Formula & Space group & System & Functional & Remark & Result \\
\hline
SiHI2 adsorbed on Si-terminated CoSi2(111) precovered with 6.3 I per nm² & - & 1.12 nm² cell & rev-vdW-DF2 & this method missed its lab check on clean surfaces; an adsorbed state may be short-lived & adsorption energy penalty vs. the clean surface (positive = weaker binding) 1.05 eV \\
conversion of the SiI2OC(CH3)(CHC(CH3)(O)) adsorbate to acetylacetonate and SiI2 adspecies at the Si-terminated (011) face of PtSi (Miller indices for a unit cell with b < a < c) & - & acac: acetylacetonate & rev-vdW-DF2 & this method missed its lab check; a much lower path may exist & intrinsic activation energy of the surface step, from the adsorbed reactant 1.62 eV \\
AlClI on Al/Co-terminated CoAl(110) & - & - & rev-vdW-DF2 & a bond is so stretched that an adsorbate may be little more than its pieces; some starts fell apart, so it may be short-lived & q_ads (Bader) 0.41 e; adsorption-induced work function shift Δφ for a surface area of 0.91 nm² per adsorbate 0.09 eV; harmonic ν_max of the adsorbate 560 1/cm \\
gas-phase reaction Al(iPr-amd)Cl2 → AlHCl2 + CH3CH(CH3)NC(CH3)NC(CH3)CH3 & - & iPr-amd: N,N'-diisopropylacetamidinate & optB88-vdW//PBE0-D3(BJ) & not checked against measurements & enthalpy of reaction at 298 K 290.1 kJ mol⁻¹ \\
gas-phase dissociation GaBr3(NCMe) → GaBr3 + MeCN & - & NCMe: acetonitrile & ωB97M-V//ωB97X-D3(BJ) & not checked against measurements & D_0 0.82 eV \\
amorphous In-Ga-Zn oxide (In:Ga:Zn = 1:1:4) & - & defect-free & LAK on r²SCAN geometries & such values missed their lab check, which had only other elements; a learned potential made the glass & ¹¹⁵In NMR quadrupolar coupling C_Q (mean absolute value, averaged over 4 melt-quench models) 198 MHz; average absolute indium-115 quadrupole coupling constant C_Q (smallest of 4 quenched samples) 187 MHz; mean absolute C_Q(¹¹⁵In), max. of 4 quenched samples 213 MHz; scatter (1σ) of the mean size of the quadrupole coupling C_Q of ¹¹⁵In (over 4 quenched samples) 11 MHz \\
bromine adatom on the silicon-terminated Mo3Si(110) surface & - & - & RPBE//rev-vdW-DF2 & the same calculation in rev-vdW-DF2 missed its lab check on binding energies & free energy of adsorption with harmonic vibrational contributions at 200 °C and 10 Pa -1.47 eV; free energy of adsorption with harmonic vibrational contributions at 300 °C and 10 Pa -1.27 eV; free energy of adsorption with harmonic vibrational contributions at 400 °C and 10 Pa -1.07 eV \\
ZrN & Fm-3m & randomly placed Zr vacancies, 12.0 per 100 lattice sites, or 24% of the Zr sites, atoms at rest, averaged over directions & PBEsol + Kubo-Greenwood & not checked against measurements; the cells have too few levels near the Fermi level for a sure extrapolation; the true value may be far higher, owing to localization; it may even be an insulator & residual resistivity ρ0 1590 μΩ cm; concentration-normalised residual resistivity of the defects 130 μΩ cm per % of sites \\